Computed values

- a-In–Ga–Zn–O with cation ratio In:Ga:Zn = 1:3:6, O atom (bonded to 1 Ga and 2 Zn; 3.97 Å from the defect) at interstitial H (charge -1; as H on metal; nearest metals Ga at 1.6 Å, Zn at 2.0 Å, Zn at 2.1 Å, Zn at 3.2 Å and Zn at 3.3 Å): r²SCAN (remark: such values missed their lab check; a learned potential made the glass; usually not the lowest form at this charge) NQCC C_Q for ¹⁷O 4.97 MHz, electric field gradient asymmetry parameter 0.17
- gas-phase dissociative electron attachment e⁻ + Mo(CO)2(CNMe) → Mo(CO)(CNMe)⁻ + CO, CNMe: methyl isocyanide: r2SCAN-D4//ωB97X-D3(BJ) (remark: not checked against measurements) E_th (thermochemical, 0 K) 1.51 eV